Computed values

Formula	Symmetry	Case	Method	Static frequency of the softest supercell mode at 300 K from SCPH with an r2SCAN-corrected MLIP [cm⁻¹]	Static ω of the softest cell-doubling phonon (T = 300 K, SCPH, r²SCAN-corrected ML potential) [cm⁻¹]	Static frequency of the lowest Γ-point optical phonon at 300 K from SCPH with an r2SCAN-corrected potential [cm⁻¹]	σ^A (300 K, SCPH, r²SCAN-corrected MLIP, incl. zero-point motion)	SCPH volume V at T = 300 K with an interatomic potential corrected to the r2SCAN level [A^3/atom]	Degree of anharmonicity σ at 300 K from SCPH with a machine-learned potential corrected to r2SCAN, neglecting zero-point vibrations
cubic GaTaF6	Fm-3m	temperature: 300	self-consistent phonons (a learned potential corrected by r2SCAN, on DFT's structure as the potential relaxed it when warm)	-17	-15	-10	0.44	23.02	0.48